DFT results

Compound, System, Method, Remark, Fermi level above the amorphous InGaZnO4 VBM at which charge states +1 and -1 have equal formation energy [eV]
interstitial H near the interface of amorphous SiO2 on amorphous InGaZnO4, "5.7 Å into the amorphous SiO2 from interface 1, bonded to 1 O at charge +1, bonded to 1 Si at charge -1", r²SCAN, one site in one model; one charge is only metastable; includes a wider rearrangement of the stack; its depth differs with its charge; the same calculation in HSE06 missed its lab check, 2.54